First-principles data

The etch step (*Ge)SiI3 + H2O(g) → *GeH + SiI3(OH)(g) (H2O breaking the last Si-Ge back bond) on slab of Ge(111) whose top-layer atoms are each capped with one H (computational cell spanning 1.25 nm² in the surface plane) was studied in transition-state theory on HSE06-D3(BJ)//r2SCAN+rVV10 with a ωB97M-V cluster correction (remark: r2SCAN+rVV10 missed its lab check on barriers), where its log10 of the reaction rate per free site in s⁻¹ from the gas phase at 1 Torr and 25 °C equals -26.3, its log10 of the reaction rate per free site in s⁻¹ from the gas phase at 1 Torr and 250 °C equals -14.1, its log10 of the reaction rate per free site in s⁻¹ from the gas phase at 1 Torr and 600 °C equals -7.5, its base-10 logarithm of the first-order rate constant in s⁻¹ for reaction of the adsorbed reactant at 25 °C equals -20.7 and its base-10 logarithm of the first-order rate constant in s⁻¹ for reaction of the adsorbed reactant at 250 °C equals -7.4.
Within hybrid DFT (HSE06), Be on Ga's site next to Be on Ga's site in wurtzite GaN (P63mc) (charge -1, spin 1/2, about Cs symmetry, nucleus: Be with 3 N at 1.70 to 1.72 Å, part of the defect, 2.71 Å from the atom with the most spin) is found to have a smallest-magnitude principal ⁹Be hyperfine value of 0.08 MHz, a ⁹Be hyperfine eigenvalue with the intermediate magnitude of 1.89 MHz and a principal ⁹Be hyperfine coupling largest in magnitude of 1.91 MHz.
Within DFT (r2SCAN), an O atom (bonded to 2 In and 1 Ga; to 3 In and 1 Ga without the defect; 3.95 Å from the defect) at interstitial H (charge -1; as a hydroxyl; nearest metals In at 2.5 Å, In at 2.6 Å, In at 2.8 Å, In at 3.0 Å and In at 3.3 Å) in amorphous ternary oxide containing indium and gallium in a mole ratio of 3 to 1 (remark: not checked against measurements; a learned potential made the glass; it may ionize in a larger cell; metals trap two of the electrons, and in HSE06 such forms are almost never as stable as charge +1; without the cell's charged background, about 0.2 eV higher per unit of positive charge; with the core hole its sign may differ) is found to have an O 1s BE shift (initial state only) vs. mean O BE of the defect-free film of -0.39 eV and an initial-state ΔBE(O 1s) vs. the same atom without the defect of -0.58 eV.
an extra Cs atom in amorphous Si2N2O (charge +1, mean over cells) was studied in DFT (r2SCAN) (remark: not checked against measurements; a learned potential made the glass; the guest binds to a flaw of the glass in some cells; the glass settles at the lowest site, which raises the barrier; a lower path may be missing), where its ΔE‡ for 10 Å migration from the lowest-energy site equals 7.50 eV.
Within DFT (r2SCAN), Zn₂SnO₄ (P₄₁₂₂) doped with 1.5×10^21 cm^-3 W on Sn sites (12.5% substitution) (regularly spaced neutral dopants, constrained to the pristine r2SCAN cell, no SO coupling) (remark: the same calculation in HSE06 missed its lab check; dopant states pin the Fermi level, so the carrier count is an estimate) is found to have an E_F − E_V of 2.708 eV and an optical band gap widening of 0.696 eV.
Within LAK on r2SCAN geometries, an In atom (neighbours O at 2.16, 2.18, 2.20, 2.20, 2.22 and 2.30 Å; nearest metal In at 3.18 Å; 5.02 Å from the defect) at an O vacancy with one H 3.6 Å away (charge 0; as H on metal; the missing O was bonded to 3 In and 1 Ga; the metals nearest to the vacant site are Zn at 1.7 Å, Ga at 1.8 Å, In at 2.5 Å, Zn at 2.9 Å and Zn at 3.5 Å) in non-crystalline In–Ga–Zn oxide with [In]:[Ga]:[Zn] = 3:1:2 (remark: a learned potential made the glass; this form is never the stable one in HSE06) is found to have a s-channel spin population in the atom's projector augmented-wave sphere of 0.006 electrons, a l = 1 projected spin population in the atom's PAW augmentation sphere of 0.004 electrons and an on-site d spin population (PAW sphere) of 0.001 electrons.
Within r2SCAN on r2SCAN+rVV10 geometries, the reaction Si-Si + HBr → Si-Br + H-Si of one molecule with one Si-Si bond in hydrogenated amorphous silicon, with 10% H (modelled as H12Si108) (at one 2.29 Å bond picked as typical, with the attacked Si bonded to 1 H and 3 Si, and the leaving Si to 4 Si at angles of 103°, 113° and 123° to the bond) (remark: barely checked against measurements; a learned potential made the glass; probably about 0.2 eV too low, to judge by coupled cluster on molecules; next to no barrier is left with zero-point energy; the attacked bond doesn't fully break) is found to have an E_TS − E(lowest state of the molecule beside the bond) of 0.04 eV.
V_O defect in amorphous Ga-Sn-Zn oxide, Ga/Sn/Zn = 1/2/4 (site mean, E_F set to the CBM, μ = ½E(O₂)) was studied in HISS (remark: a learned potential made the glass; not checked against measurements; some of its traps are shallow in r2SCAN, and may ionise in a larger cell), where its energy required to form the defect in charge state 0 equals 3.77 eV.
Within HISS, P on Si's site next to a vacancy of Si in alpha-quartz SiO2 (P3221) (net spin 1 μB at charge 0 and 0 μB at charge -1, in a metastable form at charge -1) (remark: other motions may carry the capture; one vibration describes it poorly; such barriers missed their lab check, and real ones can be far lower) is found to have a Marcus-theory energy barrier to electron capture, initial charge 0 of 0.26 eV.
The ligand transfer F* + TiCl4 → Cl* + TiFCl3, which hands Cl to the added Zr atom (originally bonded to 6 F; already with 2 Cl in place of as many F) on β-ZrF₄(100) with one additional formula unit of ZrF₄ (simulation cell with a 1.54 nm² cross-section parallel to the surface) was studied in ωB97M-V//r2SCAN+rVV10 (remark: r2SCAN+rVV10 missed its lab check on barriers; no saddle was found; other bonds change too), where its E(TS) − E(adsorbed state) equals 1.07 eV and its overall energy barrier, desorption included (largest energy rise from any state to any later state) equals 1.07 eV.
Within ωB97X-D3(BJ), gaseous W(SiF2CH3)(CH3)5 is found to have a molecular dipole moment of 2.86 D.
intermediate 1 for Si-N scission in SiF₃-N(SiH₃)₂ (Si3N4 cluster model) by aqueous HF₂⁻ (no further explicit waters, etchant at 1 mol/L, associative path; at this point: adduct) was studied in B3LYP-D4/C-PCM, where its Si–N distance to the leaving group equals 1.731 angstrom.
a CuInP₂S₆-type CuYP₂S₆ monolayer (relaxed from a polar starting point, upward polarization) was studied in DFT (LDA) (remark: the same calculation in r2SCAN+rVV10 missed its lab check; another form is lower than the polar one), where its z of the mobile cation relative to the layer's middle equals 1.238 angstrom.
One impact of a neutral 25 eV Cl atom on amorphous Si₃N₄ bearing fluorine and NH in a rearranged geometry (normal incidence, impact parameter 1.77 Å to H (0.7 Å above the top) and 1.30 Å to N (at the top), slab at 0 K, at the instant of peak force on the projectile) was studied in DFT (r2SCAN) (remark: not checked against measurements; one trajectory, not a mean; a learned potential made the glass), where its potential energy referenced to the undisturbed surface and a distant projectile equals 10.38 eV.
Within HISS, a complex of a Si antisite on the C site and a C monovacancy in 4H-silicon carbide (both defects at cubic (k) sites of the C sublattice, net magnetic moment 1 μB when the charge is -1 and 0 μB when it is -2) (remark: the same atoms are lower as another defect; it has rearranged away from the named sites; such values missed their lab check) is found to have a reorganization energy in charge state -1, from the optimized geometry of charge state -2 of 0.60 eV and a reorganization energy in charge state -2, from the optimized geometry of charge state -1 of 0.98 eV.
Within harmonic transition-state theory on optB88-vdW//rev-vdW-DF2, the SiHCl₃* → SiCl₃* + H* elementary reaction on Si-terminated ZrSi₂ ((021) facet, axes c < a < b) (remark: the same calculation in rev-vdW-DF2 missed its lab check on barriers) is found to have a 200 °C forward rate constant, log10(k/s⁻¹) of 10.0, a 300 °C forward rate constant, log10(k/s⁻¹) of 10.4, a 400 °C forward rate constant, log10(k/s⁻¹) of 10.6, a log10 of the reverse rate constant in s⁻¹ at 300 °C, per site at unit coverages of 0.1 and a log₁₀ of the surface reaction probability per collision from the gas phase at 300 °C of -1.8.